Computed values

With ωB97M-V//ωB97X-D3(BJ), we obtain for gaseous InMe(OMe) (name: methoxo(methyl)indium) a In 5s share of the orbital emptied by vertical ionization of 32 %, a In 5p share of the orbital emptied by vertical ionization of 26 %, a C 2p share of the orbital emptied by vertical ionization of 18 %, a O 2p share of the orbital emptied by vertical ionization of 12 %, a share of the orbital emptied by vertical ionization that lies outside the free atoms' occupied shells of 7 % and a root-mean-square radius of the orbital emptied by vertical ionization of 2.0 Å.
With ωB97M-V//ωB97X-D3(BJ), we obtain for gaseous In(OMe)2 (name: dimethoxoindium) a In 5s share of the orbital emptied by vertical ionization of 40 %, a O 2p share of the orbital emptied by vertical ionization of 34 %, a In 5p share of the orbital emptied by vertical ionization of 15 %, a share of the orbital emptied by vertical ionization that lies outside the free atoms' occupied shells of 5 % and a root-mean-square radius of the orbital emptied by vertical ionization of 2.0 Å.
With ωB97M-V//ωB97X-D3(BJ), we obtain for gaseous In(OiPr)2 (name: diisopropoxoindium) a In 5s share of the orbital emptied by vertical ionization of 38 %, a O 2p share of the orbital emptied by vertical ionization of 32 %, a In 5p share of the orbital emptied by vertical ionization of 14 %, a C 2p share of the orbital emptied by vertical ionization of 6 %, a H 1s share of the orbital emptied by vertical ionization of 4 % and a share of the orbital emptied by vertical ionization that lies outside the free atoms' occupied shells of 5 %.
Calculations on gaseous InF(OH) (name: fluoro(hydroxo)indium) with ωB97M-V//ωB97X-D3(BJ) yield a In 5s share of the orbital emptied by vertical ionization of 50 %, a O 2p share of the orbital emptied by vertical ionization of 19 %, a In 5p share of the orbital emptied by vertical ionization of 14 %, a F 2p share of the orbital emptied by vertical ionization of 10 %, a share of the orbital emptied by vertical ionization that lies outside the free atoms' occupied shells of 6 % and a root-mean-square radius of the orbital emptied by vertical ionization of 1.8 Å.
With ωB97M-V//ωB97X-D3(BJ), we obtain for gaseous InCl2(NH3) (name: amminedichloroindium) a In 5s share of the orbital emptied by vertical ionization of 42 %, a Cl 3p share of the orbital emptied by vertical ionization of 27 %, a In 5p share of the orbital emptied by vertical ionization of 20 %, a share of the orbital emptied by vertical ionization that lies outside the free atoms' occupied shells of 6 % and a root-mean-square radius of the orbital emptied by vertical ionization of 2.0 Å.
Calculations on gaseous In(OAc) (name: (acetato)indium) with ωB97M-V//ωB97X-D3(BJ) yield a In 5s share of the orbital emptied by vertical ionization of 46 %, a O 2p share of the orbital emptied by vertical ionization of 33 %, a In 5p share of the orbital emptied by vertical ionization of 12 %, a C 2p share of the orbital emptied by vertical ionization of 5 % and a root-mean-square radius of the orbital emptied by vertical ionization of 2.1 Å.
With ωB97M-V//ωB97X-D3(BJ), we obtain for gaseous InCl(OEt) (name: chloro(ethoxo)indium) a In 5s share of the orbital emptied by vertical ionization of 40 %, a O 2p share of the orbital emptied by vertical ionization of 19 %, a Cl 3p share of the orbital emptied by vertical ionization of 16 %, a In 5p share of the orbital emptied by vertical ionization of 15 %, a share of the orbital emptied by vertical ionization that lies outside the free atoms' occupied shells of 6 % and a root-mean-square radius of the orbital emptied by vertical ionization of 2.0 Å.
With ωB97M-V//ωB97X-D3(BJ), we obtain for gaseous InCl(AsH3) (name: (arsine)chloroindium) a In 5s share of the orbital emptied by vertical ionization of 45 %, a Cl 3p share of the orbital emptied by vertical ionization of 27 %, a In 5p share of the orbital emptied by vertical ionization of 11 %, a As 4p share of the orbital emptied by vertical ionization of 9 % and a root-mean-square radius of the orbital emptied by vertical ionization of 2.3 Å.